Computed values

Au8WSSe6 (space group P3m1) by rVV10 => mean atomic volume 25 Å3/atom
CdSb4Sn2Zn (space group No. 39) by MACE-MPA-0 (machine-learned potential) => mean atomic volume 34 Å3/atom
In2AlGaO6 (space group R3), -2% biaxial strain in the (0001) plane by GGA-PBEsol => mean atomic volume 10 Å3/atom
AlAs4BIn2 (space group No. 8) by GGA-PBEsol => mean atomic volume 23 Å3/atom
ordered W0.5Mo0.5Se2 (space group No. 187), biaxial ε∥ = +1.2%, (0001) plane by PBE+D3(BJ) => mean atomic volume 20 Å3/atom
Al2GeO6Zn (space group No. 187), P = 4.5 GPa by r2SCAN+D3(BJ) => mean atomic volume 10 Å3/atom
ordered Zr0.5Ti4.5Ge3 (space group No. 38), biaxial ε∥ = -0.8%, (010) plane by PET-OMat-S (machine-learned potential) => mean atomic volume 16 Å3/atom
O6Pb2SnZr (space group No. 123) by CHGNet 0.3.0 (machine-learned potential) => mean atomic volume 15 Å3/atom